DFT results

## L12 MnNi$_3$ in Pm$\bar{3}$m, -0.8% biaxial strain in the (001) plane
HSE12s results
remark: without LO-TO splitting
ω$_{max}$(Γ): 275 cm⁻¹